amorphous InGaZnO4 (cooled at 3 K/ps), nearest metal to an H on metal at an O vacancy holding one H (charge -1; with two electrons trapped on metals) / LAK on r2SCAN geometries (remark: such values missed their lab check, which had only other elements; a learned potential made the glass; most sites may ionize in a larger cell; most sites are probably less stable than at charge +1) / mean absolute nuclear quadrupole coupling constant C_Q of indium-115 across 5 sites where that atom is indium 265 MHz / ¹¹⁵In quadrupole coupling e²qQ/h (C_Q), smallest magnitude among 5 sites occupied by In 169 MHz / max abs(C_Q) for ¹¹⁵In over 5 sites where that atom is In 325 MHz / standard deviation (1σ) of the magnitude of the ¹¹⁵In quadrupolar coupling constant C_Q over 5 In sites 63 MHz